[r2SCAN+D3(BJ)-ATM] K2ZnSiS4 (space group I-4): mean electronic dielectric constant ε∞ = 4.075, n_avg (long-wavelength limit, mean over directions) = 2.019, double refraction (ne − no) = -0.075